Calculated properties

| formula | space group | system | method | remark | result |
|---|---|---|---|---|---|
| tetragonal Cu3AsSe4 | I-42m, No. 121 | Bi substitutional on Se, 1 in 16 | r²SCAN | - | DOS within ~0.4 eV of E_F 0.368 states/eV per atom |
| monoclinic Ag2CdSiSeTe3(010) | Cm, No. 8 | 8.8 Å film | HISS+SOC | - | ionization potential 5.96 eV |
| monoclinic Cu6Pd2Sn3 | C2/m, No. 12 | - | PET-OMat-S (machine-learned potential) | - | transverse wave speed c_T in a polycrystalline solid 1.527 km/s; Debye temperature from elastic constants 207.4 K |
| trigonal SrCoAsO6 | P312, No. 149 | - | PBEsol+SOC | - | magnetic moment 0.22 μB per atom |
| monoclinic Nb2V2C3(001) | C2/m, No. 12 | 5.0 Å film | r2SCAN+SOC | - | DOS within ~0.2 eV of E_F 0.580 states/eV per atom |
| tetragonal BaTiPt | P4/nmm, No. 129 | Au substitutional on Pt, 1 in 8 | DFT-LDA | doubtful: it includes the strain energy of another functional's geometry | substitution energy E_sub 1.03 eV |
| monoclinic Pt2SSe2Te | P21, No. 4 | freestanding sheet, 1 layer | rVV10 | - | energy of cleavage 0.45 J m⁻² |
| Np2TaRh9 | P-3m1 | - | MACE-MPA-0 (machine-learned potential) | - | transverse wave speed c_T in a polycrystalline solid 2.457 km/s; Debye temperature from elastic constants 326.9 K |
| cubic IrPtSi(110) | F-43m, No. 216 | 6.0 Å film | HSE | - | calculated bandgap energy 0.00 eV |
| orthorhombic MgSn2Sb2(110) | Cmc21, No. 36 | 9.1 Å film | r²SCAN | - | γ_surf 0.44 J m⁻² |
| NaLaOsH6 | F-43m | Ba substituting for Na, 1 in 8 | r2SCAN+D3(BJ) | - | calculated widest DOS gap near the Fermi level E_F 2.713 eV; calculated ε(lowest unoccupied) − ε(highest occupied) 0.000 eV |
| orthorhombic Cd3STe2(100) | Imm2, No. 44 | 11.1 Å film | HISS+SOC | doubtful: it includes the strain energy of another functional's geometry | γ_surf 0.29 J m⁻² |
| trigonal Pb2Sn4Se5Te | P3m1, No. 156 | neutral Pb interstitial, 36-atom cell, from the pure elements | r2SCAN-L | doubtful: it includes the strain energy of another functional's geometry | formation energy E_f 1.84 eV |
| rhombohedral Ga3AlP3Sb | R3m, No. 160 | neutral P-site vacancy (next to 4 Ga), 32-atom cell, from the pure elements | SevenNet-l3i5 (machine-learned potential) | - | formation energy E_f 1.73 eV |
| Au | - | - | DFT-LDA | - | DOS within ~0.4 eV of E_F 0.280 states/eV per atom |
| CoPt | - | (10-10)-oriented slab, about 9 Å thick, with Al for the outermost Pt | HSE | - | DOS within ~0.2 eV of E_F 0.345 states/eV per atom; spin polarization near the Fermi level -8.61 %; highest spin magnetic moment among all atomic sites 2.341 Bohr magnetons |
| monoclinic Ti6VMoC6N2 | Pm, No. 6 | - | HSE | doubtful: it includes the strain energy of another functional's geometry | energy relative to the composition-weighted average of Ti3MoC3N and Ti3VC3N in their R3m forms 0.321 meV per atom |
| monoclinic SiC | Cm, No. 8 | - | GGA-PBEsol | - | DOS within ~0.4 eV of E_F 0.078 states/eV per atom |
| CaPb2O2Cl2 | C2/m | sheet, 2 layers | vdW-DF3-opt2 | - | EA 3.53 eV |
| orthorhombic Nb3As2P | Imm2, No. 44 | - | HSE12 | - | DOS within ~0.4 eV of E_F 0.151 states/eV per atom |
| rhombohedral Ru2Ni2Cu3(11-20) | R3m, No. 160 | 3.9 Å film | r²SCAN | doubtful | γ_surf 2.24 J m⁻² |
| tetragonal ordered YIn0.2Al0.8(110) | P4/mmm, No. 123 | 7.6 Å film | GGA-PBEsol | - | vacuum work function 3.70 eV |
| tetragonal Sc2HfIr9 | P4/mmm, No. 123 | Cu substitutional on Ir (site 1 of 4), 1 in 18 | GGA-PBEsol | - | substitution energy E_sub 0.62 eV |
| cubic HfAuCuIn(110) | F-43m, No. 216 | 4.6 Å film | HSE | - | vacuum work function 4.08 eV |
| tetragonal Sr2FeO3F | I4mm, No. 107 | - | GGA-PBEsol | - | highest spin magnetic moment among all atomic sites 3.342 Bohr magnetons |
| tetragonal Rb2AgAuH6(100) | I4/mmm, No. 139 | 5.8 Å film | HISS | - | ionization potential 5.70 eV |
| orthorhombic Ni2SnAs | Pmmn, No. 59 | In substitutional on Sn, 1 in 8 | N12 | - | substitution energy E_sub 0.33 eV |
| monoclinic BaAgSbSe3(010) | P21/m, No. 11 | 12.7 Å film | HSE | - | ionization potential 4.98 eV |
| orthorhombic RhCu5(100) | Cmmm, No. 65 | 7.3 Å film | vdW-DF-C09 | - | vacuum work function 4.85 eV |
| NbCoP | P31m | neutral P vacancy (9-fold site), 27-atom cell | r²SCAN | - | DOS within ~0.4 eV of E_F 0.648 states/eV per atom |
| monoclinic Ta2NbMo8 | C2/m, No. 12 | - | GGA-PBEsol | - | softest optical mode frequency at q = 0 (negative if unstable) 108.7 cm⁻¹ |
| monoclinic Ni2AlSi2Ge | P21, No. 4 | - | HSE | - | DOS within ~0.4 eV of E_F 0.164 states/eV per atom; energy relative to the composition-weighted average of Ni2AlGe3 and Ni2AlSi3 in their C2221 forms 5.870 meV per atom |